Computed values

In3GaN4 [P3m1], neutral In vacancy (site 1 of 6), 48-atom cell
functional: DFT-PBEsol
total spin magnetic moment of the cell: 2.998 μ_B
largest local spin magnetic moment μ_spin: 0.482 μ_B